Computed values

Crystal, Symmetry, Case, Theory, Remark, Result
ordered Si0.5Sn0.5, "Cm, no. 8", external pressure of 1.5 GPa, HSEsol, doubtful, computed smallest direct gap 0.491 eV
Mg2CdZn3Te6, "P3m1, no. 156", "(0001) biaxial strain, ε = +2.4%", r2SCAN+D4, -, volume 31.9 Å³ per atom
InAl2As2Bi, P3m1, -, r2SCAN, doubtful: the gap is so narrow that the bands may be crossed or inverted, computed smallest direct gap 0.069 eV
Rb2PdF3Cl, "Amm2, no. 38", -, r2SCAN, doubtful, mean electron mass 2.11 electron masses